Calculated properties

ordered Ba$_{0.5}$Ca$_{0.5}$F$_{2}$ (space group Cmcm) by RS-DDH => calculated bandgap energy 10.77 eV